We ran r2SCAN+rVV10 on substitutional Nb on the Se site in freestanding 2H-WSe2 monolayer (remark: such values missed their lab check) and found that its (+1/0) donor level above the valence band is 0.64 eV, its (+1/0) donor level below the conduction band is 1.06 eV, its ε(+1/0) − E_vac is -4.70 eV, its (0/−1) acceptor level above the valence band is 1.81 eV, its (0/−1) acceptor level below the conduction band is -0.11 eV and its ε(0/-1) − E_vac is -3.53 eV.
When an interstitial H atom (H_i) in MgO is calculated with r2SCAN with HSE06 band edges (remark: the host's gap may be too narrow), the (+1/−1) transition level above the valence band is 4.82 eV and the (+1/−1) transition level below the conduction band is 1.71 eV.